Computed values

Formula  Space group  Case  Functional  Remark  Result
amorphous InGaZnO4 slab bearing 6.9 OH per square nanometer of surface  -  band of the Zr-Cl stretch of Cl bonded to Zr (one mode per cell) at the reacting site before the step O-ZrCl3* + H2O → O-ZrCl2(OH)* + HCl (earlier: ZrCl4 binds at O-H and loses Cl as HCl), 1.2 nm² supercell  PBEsol  one small patch, and a learned potential made the glass; other bonds also changed, which the equation doesn't show  bond length averaged over the stretching bonds 2.340 angstrom
Si2H6* on Si-terminated NbSi2(10-12) precovered with 13.7 Si*/nm²  -  1.53 nm² surface supercell  RPBE//rev-vdW-DF2  the same calculation in rev-vdW-DF2 missed its lab check on clean surfaces; an adsorbed state may be short-lived; it may split as it lands; the layer has a lower arrangement that the search missed; it binds differently on the clean surface  E_ads − E_ads(clean surface), positive if weaker 0.41 eV
fluorinated monoclinic HfO2(-111), with 18.3 F per nm²  -  reaction Hf* + 4 F* + DME(g) → Hf vacancy + HfF4(DME)(g) (DME = 1,2-dimethoxyethane) at a top Hf atom (originally bonded to 6 F; already out on the surface, 6.3 Å from its lattice site), in a rebuilt form of the surface, 1.31 nm² cell  rev-vdW-DF2//r2SCAN+rVV10  not checked against measurements; the surface has many rebuilt forms, and lower ones may exist; the surface is metastable, as it has a lower form  overall reaction energy per atom removed 0.79 eV
zinc-blende AsGa  F-43m, no. 216  complex of a S-on-As substitution and an O-on-As substitution, charge +1, spin 1/2, about Cs symmetry, nucleus: As with 4 Ga at 2.45 to 2.47 Å, 10.12 Å from the atom with the most spin  r2SCAN on HSE06 geometries  this charge is never the stable one; rough, as it's sensitive to the k-mesh  eQV_zz/h at the ⁷⁵As nucleus -9.36 MHz
AsB  F-43m, no. 216  [11-2] shear on (111) at fixed hydrostatic p = 4 GPa, other σ_ij relaxed, σ and ε taken with respect to the unsheared state at p  r2SCAN  -  effective elastic constant of the slowest sound wave at shear strain γ = 35% 11.3 GPa
N,H-codoped polar orthorhombic ZrO2 (Pca2_1) with N on 3.12% and H on 3.12% of the anion sites  -  fully relaxed Zr32O60N2H2 supercell  HSE06 on r2SCAN+rVV10 geometries  not checked against measurements  theoretical E_g (counting any defect levels) 4.83 eV
the gas-phase dissociative electron attachment e⁻ + MgH(NEt2) → Mg(NEt2)⁻ + H  -  -  r2SCAN-D4//ωB97X-D3(BJ)  not checked against measurements  0 K thermochemical limit for the reaction 1.95 eV
amorphous ternary oxide containing indium and gallium in a mole ratio of 1 to 5  -  Ga atom (bonded to 5 O; to 4 O without the defect; 2.48 Å from the defect) at interstitial H (charge -1; as a hydroxyl; nearest metals Ga at 2.4 Å, Ga at 2.5 Å, In at 2.6 Å, Ga at 3.0 Å and Ga at 3.1 Å)  LAK on r2SCAN geometries  such values missed their lab check; a learned potential made the glass; metals trap two of the electrons, and in HSE06 such forms are almost never as stable as charge +1  ⁷¹Ga QCC (C_Q) -16.1 MHz
dissociation of adsorbed CH2 into CH* and H* on Al-terminated ZrAl3(110) (D0₂₃ structure)  -  -  rev-vdW-DF2  this method missed its lab check  intrinsic activation energy of the surface step, from the adsorbed reactant 1.18 eV
TiO2(101) (anatase, clean surface)  -  ordered monolayer of the sulfonic acid C10H5F17O3S (R-SO3H → RSO3* + H*, R = 1H,1H,2H,2H-perfluorodecyl, H* on a surface anion)  BEEF-vdW on rev-vdW-DF2 geometries  this kind of calculation missed its lab check  SAM packing density with the lowest energy per adsorbate (2.07 vs 2.58 vs 3.45) 3.45 molecules/nm²
bond-breaking step H2O2* → OOH* + H* on oxygen-precovered rhodium (111), 11.9 O nm⁻²  -  1.01 nm² surface supercell  RPBE//rev-vdW-DF2  -  intrinsic activation energy of the surface step, from the adsorbed reactant 1.23 eV; energy of the activated complex relative to the reactant in the gas phase 1.18 eV
4H-CSi  -  complex of an O interstitial and Si on the C site, k configuration on the C sublattice, M(q = +1) = 1 μ_B, M(q = 0) = 0 μ_B  HSE06  one charge is never the lowest (negative U); such energies were too low in their lab check  vertical emission energy for radiative electron capture at charge state +1 1.17 eV; E_opt (vertical), electron photoionization to the conduction band from charge 0 2.71 eV; vertical emission energy for radiative hole capture at charge state 0 0.43 eV; optical ionization energy (vertical) for hole detrapping from charge +1 1.97 eV